Computed values

## beta-Si3N4 (P63/m), Mg on Si's site next to Si on N's site, on the N site with 3 Si neighbours at a mean 1.73 Å, net spin 1 μB at charge 0 and 0 μB at charge -1, in a metastable form at charge -1
HISS results
mass-weighted displacement ΔQ between the charge states (0/-1): 1.73 amu^½ Å
largest displacement of an atom between the charge states (0/-1): 0.25 Å

## GaN (gallium(III) nitride), Be–Al complex (Be(Ga)–Al(Ga)), μ_tot(q = 0) = 1 μB, μ_tot(q = -1) = 0 μB
DD-r2SCAN results
mass-weighted displacement ΔQ between the charge states (0/-1): 2.76 amu^½ Å
largest displacement of an atom between the charge states (0/-1): 0.47 Å

## Ge on Hf's site near the interface of amorphous HfO2 on amorphous SiO2, 0.1 Å into the amorphous HfO2 from interface 2, at a site bonded to 7 O
HSE06 results
remark: one site in one model; a metastable level; includes a wider rearrangement of the stack; involves a charge at which the stack's own anions bond to each other; not converged with the cell's size; this method missed its lab check; includes rebonding
mass-weighted displacement ΔQ between the charge states (+2/+1): 11.3 amu^½ Å

## beta-gallium(III) oxide, substitutional vanadium on the Ga site, Ga site type: 4 × O at mean 1.84 Å, spin polarization 0 μB at q = +2 and 1 μB at q = +1, metastable minimum used for q = +1
HSE06 results
mass-weighted displacement ΔQ between the charge states (+2/+1): 2.03 amu^½ Å
largest displacement of an atom between the charge states (+2/+1): 0.16 Å

## C (carbon) (Fd-3m), Mg–vacancy pair (V(C)–Mg(C)), μ_tot(q = -2) = 2 μB, μ_tot(q = -3) = 1 μB
HSE06 results
remark: an unsure charge correction
mass-weighted displacement ΔQ between the charge states (-2/-3): 0.22 amu^½ Å
largest displacement of an atom between the charge states (-2/-3): 0.02 Å

## AlN (aluminum nitride), substitutional Cl on the N site, total magnetic moment 1 μB for q = +1 and 0 μB for q = 0, metastable configuration at q = 0
HISS results
mass-weighted displacement ΔQ between the charge states (+1/0): 1.50 amu^½ Å
largest displacement of an atom between the charge states (+1/0): 0.14 Å

## Si (silicon), O–Zn complex (O(i)–Zn(Si)), total magnetic moment 0 μB for q = 0 and 1 μB for q = -1, metastable configuration at q = 0
r²SCAN results
mass-weighted displacement ΔQ between the charge states (0/-1): 3.50 amu^½ Å
largest displacement of an atom between the charge states (0/-1): 0.29 Å

## α-aluminum oxide, H–Ga complex (H(i)–Ga(Al)), μ_tot(q = -1) = 0 μB, μ_tot(q = -2) = 1 μB
DD-r2SCAN results
mass-weighted displacement ΔQ between the charge states (-1/-2): 2.47 amu^½ Å
largest displacement of an atom between the charge states (-1/-2): 0.19 Å

## 4H-SiC (P63mc), vacancy of C next to interstitial H, on the hexagonal site of C, net spin 1 μB at charge +2 and 0 μB at charge +1, in a metastable form at charge +1
HSE06 results
remark: one charge is never the lowest (negative U)
mass-weighted displacement ΔQ between the charge states (+2/+1): 1.83 amu^½ Å
largest displacement of an atom between the charge states (+2/+1): 0.19 Å

## interstitial H near the Al2O3/In-terminated InAs(001) interface, 7.1 Å into the InAs from interface 1, the upper cation-terminated (001) face of InAs against Al2O3, bonded to 1 As at charge +1, bonded to 1 In at charge -1
HSE06 results
remark: one site in one model; one charge is only metastable; its depth differs with its charge; this method missed its lab check; includes rebonding
mass-weighted displacement ΔQ between the charge states (0/-1): 10.3 amu^½ Å

## monoclinic HfO2 (P21/c), vacancy of Hf next to a vacancy of O, on the O site with 3 Hf neighbours at a mean 2.08 Å, net spin 1 μB at charge -1 and 0 μB at charge -2
HSE06 results
remark: one charge is never the lowest (negative U)
mass-weighted displacement ΔQ between the charge states (-1/-2): 3.48 amu^½ Å
largest displacement of an atom between the charge states (-1/-2): 0.34 Å

## interstitial oxygen near the interface between amorphous HfO2 and the underlying amorphous In3GaZn2O8, 0.8 Å deep in a-HfO2 from interface 2, coordination 3 Hf + 1 Zn (q = 0), 3 Hf + 1 Zn (q = -2)
HSE06 results
remark: one site in one model; a metastable level; this method missed its lab check; includes rebonding
mass-weighted displacement ΔQ between the charge states (0/-1): 13.3 amu^½ Å